Computed values

r²SCAN+rVV10 predicts that a single Rh adatom on monolayer MoTe2 has a shortest adatom–Te bond length at the global-minimum site of 2.49 Å, a height above the topmost atom of the clean surface at the most stable adsorption site of 1.20 Å, a Bader charge at the preferred adsorption site of -0.24 e and a magnitude of the Hirshfeld atomic spin population N↑ − N↓ of the adatom at the minimum-energy site of 0.53 μ_B.